DFT results

Crystal, Space group, Functional, Remark, Excess enthalpy over a mechanical mixture of P6/mmm ZrB₂ and P6/mmm AlB₂ [meV atom⁻¹]
AlZr₂B₆, "R3̄m, #166", DFT-HSE06, doubtful: it includes the strain energy of another functional's geometry, 62.91